Computed values

BN (F-43m), Cl(N) defect, charge state +1, 1 unpaired electron, free-carrier scattering neglected, defect concentration 1 × 10²⁰ cm⁻³
functional: r²SCAN + T-matrix and Boltzmann transport
remark: this method missed its lab check on dopants that give free carriers; leaves out scattering by the defect's spin or reorientation
average mass-only phonon-defect scattering rate at 3 THz: 0.069 ns⁻¹
average mass-only phonon-defect scattering rate at 4 THz: 0.24 ns⁻¹
average mass-only phonon-defect scattering rate at 6 THz: 1.5 ns⁻¹
average mass-only phonon-defect scattering rate at 8 THz: 7.0 ns⁻¹
average mass-only phonon-defect scattering rate at 12 THz: 99 ns⁻¹
average mass-only phonon-defect scattering rate at 16 THz: 82 ns⁻¹

the 180° domain wall on (10-10) in wurtzite BeO, the zigzag inversion boundary IDB*, at +4% biaxial strain across the polar axis
functional: r²SCAN+rVV10
remark: not checked against measurements; small changes of the gap are unreliable
calculated band gap Eg (of a single domain, on the supercell's k-mesh): 7.67 eV
calculated band gap Eg (with the walls, on the supercell's k-mesh): 7.58 eV
E_VBM − E_VBM(single domain): 0.05 eV
CBM relative to the single-domain CBM: -0.04 eV

gas-phase ion-pair formation e⁻ + HfCpH → HfCp⁺ + H⁻ + e⁻
functional: ωB97M-V//ωB97X-D3(BJ)
remark: not checked against measurements; a ground state's spin is unsure; spin-contaminated; a structure keeps a stray imaginary mode
minimum energy thermochemically required for the reaction at 0 K: 8.31 eV

dissociation of adsorbed MoO(OH)Br₂ into adsorbed MoO₂Br₂ and H on Mo(321)
functional: rev-vdW-DF2
remark: this method puts whole depositions too far uphill
ΔrE for separately adsorbed species: -1.05 eV